DFT results

compound	space group	case	functional	remark	result
MoTe2	-	ultrathin sheet, +2.4% uniaxial strain along a shortest lattice vector	DFT-PBEsol	-	lowest optical phonon frequency at Γ (imaginary shown as negative) 117.3 cm^-1
ZnSnO3	R32, #155	-	PBE+D3(BJ)	without LO-TO splitting	highest optical phonon frequency at Γ 606 cm^-1